PBEsol run on a single Co adatom on Ru(0001) with Pb in a quarter of its top layer (remark: not checked against measurements; a lower site may have been missed; the adatom is metastable, as it's lower once it enters or rearranges the surface; the added element's arrangement is assumed) finished: barrier for exchange with a surface atom = 1.148 eV